Computed values

fluorinated (1̄11) surface of monoclinic HfO₂ with 18.3 F atoms per nm², surface Hf atom (bonded to 4 F and 4 O; 2.2 Å below the adsorbate-free surface's top heavy atom) beside intact adsorbed RuO4, surface concentration Γ = 0.76 nm⁻² by PBEsol ΔSCF on r2SCAN+rVV10 geometries (remark: its lab check passed, but had no case like this; the surface is metastable, as it has a lower form; its calibration, in a metal, may not carry over; a bond of the surface opens; less sure for a transition metal in a compound) -> binding energy Eb of the hafnium 4f7/2 level with respect to the vacuum level of the surface without adsorbates (calibrated to one measured line) 24.27 eV